DFT results

With DFT (LDA), we obtain for ordered Hf<sub>2</sub>Zr<sub>0.5</sub>Ti<sub>0.5</sub>N [No. 65] (1/1 SL) a ΔE<sub>f</sub> of -1.06 eV atom⁻¹.
Calculations on ordered NiZr<sub>0.5</sub>Ti<sub>0.5</sub> [No. 12] (2/2 SL) with DFT (PBEsol) yield a ΔE<sub>f</sub> of -0.41 eV atom⁻¹.
With MS-B86bl, we obtain for TiPt2S6 [R-3] (remark: doubtful: it includes the strain energy of another functional's geometry) a ΔE<sub>f</sub> of -0.54 eV atom⁻¹.
Calculations on ordered Cu<sub>3</sub>Si<sub>0.5</sub>Ge<sub>0.5</sub> [No. 25] (1/1 SL) with DFT (PBEsol) yield a ΔE<sub>f</sub> of -0.07 eV atom⁻¹.
With PET-OMat-S (machine-learned potential), we obtain for ruthenium silicide (RuSi<sub>2</sub>) [No. 123] a ΔE<sub>f</sub> of -0.41 eV atom⁻¹. As measured, RuSi2 (phase not stated) has a formation enthalpy of -16 kcal/mol, or -0.231 eV/atom (298 K).
With DFT (r2SCAN), we obtain for ordered NbAs<sub>0.5</sub>P<sub>0.5</sub> [No. 8] a ΔE<sub>f</sub> of -0.95 eV atom⁻¹.
With DFT (r2SCAN), we obtain for MnFeCoGa intermetallic [No. 25] (2/2 SL) (remark: doubtful: the cell may not be fully relaxed) a ΔE<sub>f</sub> of -0.13 eV atom⁻¹.
With DFT (PBEsol), we obtain for zirconium tungsten silicide (Zr<sub>2</sub>WSi<sub>2</sub>) [No. 127] a ΔE<sub>f</sub> of -0.81 eV atom⁻¹.
Calculations on cesium gold mercury selenide (CsAuHgSe<sub>2</sub>) [No. 67] with DFT (PBEsol) yield a ΔE<sub>f</sub> of -0.52 eV atom⁻¹.
With DFT (LDA), we obtain for Hf2Ir3 [I4/mmm] (remark: doubtful: it includes the strain energy of another functional's geometry) a ΔE<sub>f</sub> of -0.71 eV atom⁻¹.
Calculations on Co2AgAl [P4/mmm] with DFT (LDA) yield a ΔE<sub>f</sub> of 0.02 eV atom⁻¹.
Calculations on ordered GeAs<sub>0.5</sub>P<sub>0.5</sub> [No. 39] (4/4 SL) with PET-OMat-S (machine-learned potential) yield a ΔE<sub>f</sub> of 0.07 eV atom⁻¹.
With MACE-MPA-0 (machine-learned potential), we obtain for ordered Mg<sub>0.5</sub>Zn<sub>1.5</sub>CoSn<sub>0.5</sub>Si<sub>0.5</sub> [No. 156] (1/1 SL) a ΔE<sub>f</sub> of -0.10 eV atom⁻¹.
With DFT (PBEsol), we obtain for ytterbium nickel platinum arsenide (YbNiPtAs<sub>2</sub>) [No. 123] (2/2 SL) a ΔE<sub>f</sub> of -0.67 eV atom⁻¹.
With r2SCAN+D3(BJ), we obtain for Ge<sub>2</sub>BiAsSe<sub>2</sub> [No. 11] (2/2 SL) a ΔE<sub>f</sub> of -0.09 eV atom⁻¹.
With DFT (PBEsol), we obtain for Ba<sub>2</sub>SrBi<sub>2</sub> intermetallic [No. 164] a ΔE<sub>f</sub> of -0.92 eV atom⁻¹.
Calculations on In<sub>4</sub>AlBP<sub>2</sub>Bi<sub>4</sub> [No. 21] (2/2 SL) with vdW-DF-cx (remark: doubtful: it includes the strain energy of another functional's geometry) yield a ΔE<sub>f</sub> of 0.19 eV atom⁻¹.
Calculations on Sc2Ir4SnGe [P4/mmm] (1 + 1 superlattice) with hybrid DFT (HSE06) (remark: doubtful: it includes the strain energy of another functional's geometry) yield a ΔE<sub>f</sub> of -0.87 eV atom⁻¹.
With r2SCAN+SOC, we obtain for Ta<sub>3</sub>Rh intermetallic [No. 223] (remark: doubtful: it includes the strain energy of another functional's geometry) a ΔE<sub>f</sub> of -0.36 eV atom⁻¹.
With MACE-MPA-0 (machine-learned potential), we obtain for SrCaGe2N2 [P4mm] (1 + 1 superlattice) a ΔE<sub>f</sub> of -0.62 eV atom⁻¹.
Calculations on Cs<sub>2</sub>BiSbTe<sub>4</sub> [No. 6] (2/2 SL) with rMS-RPBEl yield a ΔE<sub>f</sub> of -0.55 eV atom⁻¹.
With SevenNet-0+D3(BJ) (machine-learned potential), we obtain for AgC<sub>2</sub>N<sub>3</sub> [No. 63] a ΔE<sub>f</sub> of 0.32 eV atom⁻¹.
Calculations on Li<sub>2</sub>CaPH [No. 63] with DFT (r2SCAN) yield a ΔE<sub>f</sub> of -0.85 eV atom⁻¹.
Calculations on Ba<sub>2</sub>HgSn intermetallic [No. 123] with DFT (r2SCAN) yield a ΔE<sub>f</sub> of -0.68 eV atom⁻¹.
With DFT (PBEsol), we obtain for Mo<sub>4</sub>IrRhCo<sub>2</sub> intermetallic [No. 123] (1/1 SL) a ΔE<sub>f</sub> of -0.12 eV atom⁻¹.
With DFT (r2SCAN), we obtain for FePt<sub>4</sub>Pd<sub>3</sub> intermetallic [No. 139] (remark: doubtful: it includes the strain energy of another functional's geometry) a ΔE<sub>f</sub> of -0.16 eV atom⁻¹.
Calculations on CsRbC2N2 [Pm] (1 + 1 superlattice) with hybrid DFT (HSE06) yield a ΔE<sub>f</sub> of -0.28 eV atom⁻¹.
With DFT (r2SCAN), we obtain for h-TiAl<sub>2</sub> a ΔE<sub>f</sub> of -0.48 eV atom⁻¹.
Calculations on hafnium vanadium sulfide (HfVS<sub>4</sub>) [No. 164] with DFT (PBEsol) (remark: doubtful: it includes the strain energy of another functional's geometry) yield a ΔE<sub>f</sub> of -1.25 eV atom⁻¹.
With DFT (LDA), we obtain for tetragonal scheelite BiVO<sub>4</sub> (remark: doubtful: it includes the strain energy of another functional's geometry) a ΔE<sub>f</sub> of -2.30 eV atom⁻¹.
With DFT (r2SCAN), we obtain for CoIr<sub>2</sub>PdSi<sub>2</sub>Ge<sub>2</sub> [No. 1] (2/2 SL) a ΔE<sub>f</sub> of -0.50 eV atom⁻¹.
With MACE-MPA-0 (machine-learned potential), we obtain for TaRh intermetallic [No. 51] a ΔE<sub>f</sub> of -0.46 eV atom⁻¹.